## Ag₂SiSe₃ [Cmc2₁]
r²SCAN + spin-orbit coupling results
remark: The undoped crystal's own electrons and holes change the coefficient by 10 μV/K or more up to 10¹⁸ per cm³ at 900 K, and the second set's often at heavier doping and lower temperature too. Those values hang on the gap, and on giving electrons and holes the same relaxation time. r2SCAN usually makes a gap too narrow. HSE06 gives these bands a gap of 1.47 eV
undoped conductivity over relaxation time (a, 600 K): 0.00046 ×10¹⁸ per Ω m s
undoped conductivity over relaxation time (a, 900 K): 0.016 ×10¹⁸ per Ω m s
undoped conductivity over relaxation time (b, 600 K): 0.00037 ×10¹⁸ per Ω m s
undoped conductivity over relaxation time (b, 900 K): 0.014 ×10¹⁸ per Ω m s
undoped conductivity over relaxation time (c, 600 K): 0.00066 ×10¹⁸ per Ω m s
undoped conductivity over relaxation time (c, 900 K): 0.024 ×10¹⁸ per Ω m s

## In2SiS3 [P-1]
r²SCAN + spin-orbit coupling results
remark: The undoped crystal's own electrons and holes change the coefficient by 10 μV/K or more up to 10¹⁸ per cm³ at 900 K, and the second set's often at heavier doping and lower temperature too. Those values hang on the gap, and on giving electrons and holes the same relaxation time. r2SCAN usually makes a gap too narrow. HSE06 gives these bands a gap of 1.02 eV
undoped conductivity over relaxation time (best conducting, 600 K): 0.0055 ×10¹⁸ per Ω m s
undoped conductivity over relaxation time (best conducting, 900 K): 0.13 ×10¹⁸ per Ω m s
undoped conductivity over relaxation time (second, 600 K): 0.0032 ×10¹⁸ per Ω m s
undoped conductivity over relaxation time (second, 900 K): 0.073 ×10¹⁸ per Ω m s
undoped conductivity over relaxation time (third, 600 K): 0.00062 ×10¹⁸ per Ω m s
undoped conductivity over relaxation time (third, 900 K): 0.016 ×10¹⁸ per Ω m s

## TaRuP [Pnma]
r²SCAN + spin-orbit coupling results
remark: The undoped crystal's own electrons and holes change the coefficient by 10 μV/K or more up to 10²¹ per cm³ at 300 K, up to 10²¹ at 600 K and up to 10²¹ at 900 K, and the second set's often at heavier doping and lower temperature too. Those values, of which some even have their sign reversed, hang on the overlap, and on giving electrons and holes the same relaxation time. r2SCAN can close a real gap. HSE06 gives these bands no gap
undoped conductivity over relaxation time (c, 300 K): 43 ×10¹⁸ per Ω m s
undoped conductivity over relaxation time (c, 600 K): 44 ×10¹⁸ per Ω m s
undoped conductivity over relaxation time (c, 900 K): 47 ×10¹⁸ per Ω m s

## Sr2GeTe2S2 [P21/m]
r²SCAN + spin-orbit coupling results
remark: The undoped crystal's own electrons and holes change the coefficient by 10 μV/K or more up to 10¹⁸ per cm³ at 600 K and up to 10¹⁹ at 900 K, and the second set's often at heavier doping and lower temperature too. Those values hang on the gap, and on giving electrons and holes the same relaxation time. r2SCAN usually makes a gap too narrow. HSE06 gives these bands a gap of 0.99 eV
undoped conductivity over relaxation time (300 K): 1.1e-05 ×10¹⁸ per Ω m s
undoped conductivity over relaxation time (600 K): 0.011 ×10¹⁸ per Ω m s
undoped conductivity over relaxation time (900 K): 0.14 ×10¹⁸ per Ω m s

## Na₂C₆O₄Br₂·4H₂O [P1̄]
r²SCAN + spin-orbit coupling results
undoped conductivity over relaxation time (900 K): 0.00053 ×10¹⁸ per Ω m s

## BaZnPF [P4/nmm]
r²SCAN + spin-orbit coupling results
remark: The undoped crystal's own electrons and holes change the coefficient by 10 μV/K or more up to 10¹⁸ per cm³ at 600 K and up to 10¹⁹ at 900 K, and the second set's often at heavier doping and lower temperature too. Those values hang on the gap, and on giving electrons and holes the same relaxation time. r2SCAN usually makes a gap too narrow. HSE06 gives these bands a gap of 1.19 eV
undoped conductivity over relaxation time (600 K): 0.010 ×10¹⁸ per Ω m s
undoped conductivity over relaxation time (900 K): 0.17 ×10¹⁸ per Ω m s

## Ba₅Sb₃F [I4/mcm]
r²SCAN + spin-orbit coupling results
remark: The undoped crystal's own electrons and holes change the coefficient by 10 μV/K or more up to 10¹⁸ per cm³ at 900 K, and the second set's often at heavier doping and lower temperature too. Those values hang on the gap, and on giving electrons and holes the same relaxation time. r2SCAN usually makes a gap too narrow. HSE06 gives these bands a gap of 0.95 eV
undoped conductivity over relaxation time (a, 600 K): 0.0032 ×10¹⁸ per Ω m s
undoped conductivity over relaxation time (a, 900 K): 0.069 ×10¹⁸ per Ω m s
undoped conductivity over relaxation time (c, 600 K): 0.0013 ×10¹⁸ per Ω m s
undoped conductivity over relaxation time (c, 900 K): 0.033 ×10¹⁸ per Ω m s

## ordered AgIn₀.₅Al₀.₅Se₂ [I4̄]
r²SCAN + spin-orbit coupling results
remark: The undoped crystal's own electrons and holes change the coefficient by 10 μV/K or more up to 10¹⁸ per cm³ at 900 K, and the second set's often at heavier doping and lower temperature too. Those values hang on the gap, and on giving electrons and holes the same relaxation time. r2SCAN usually makes a gap too narrow. HSE06 gives these bands a gap of 1.57 eV
undoped conductivity over relaxation time (600 K): 0.00024 ×10¹⁸ per Ω m s
undoped conductivity over relaxation time (900 K): 0.014 ×10¹⁸ per Ω m s